DFT results

formula & symmetry & functional & density of states within about 0.2 eV of the Fermi level [states/eV per atom] & shear modulus (Hill average) [GPa] & Young's modulus (Hill average) [GPa] & elastic constant C11 [GPa] & elastic constant C12 [GPa] & elastic constant C44 [GPa] \\
\hline
La3RuSn & Pm-3m & r2SCAN & 0.508 & 28.24 & 72.64 & 97.70 & 36.10 & 26.65 \\